Calculated properties

Formula; Case; Method; Remark; Average initial-state O 1s core-level binding energy shift relative to the same atoms in the defect-free structure [eV]
amorphous Ga-Zn oxide (Ga:Zn = 5:1); "12 O atoms (those within 4 Å of the defect) at interstitial H (charge -1; as H on metal; nearest metals Ga at 1.6 Å, Zn at 1.9 Å, Ga at 3.0 Å, Ga at 3.2 Å and Ga at 3.2 Å)"; DFT (r2SCAN); "not checked against measurements; a learned potential made the glass; usually not the lowest form at this charge; without the cell's charged background, about 0.2 eV higher per unit of positive charge"; -0.06
amorphous In-Ga-Zn-O (In:Ga:Zn = 4:1:1); "21 O atoms (those within 4 Å of the defect) at an O vacancy with one H 4.2 Å away (charge -1; as H on metal; the missing O was bonded to 1 In and 2 Ga; the metals nearest to the vacant site are Zn at 1.7 Å, In at 1.8 Å, In at 2.3 Å, In at 2.4 Å and Ga at 3.5 Å)"; DFT (r2SCAN); "not checked against measurements; a learned potential made the glass; metals trap two of the electrons, and in HSE06 such forms are almost never as stable as charge +1; without the cell's charged background, about 0.2 eV higher per unit of positive charge"; -0.05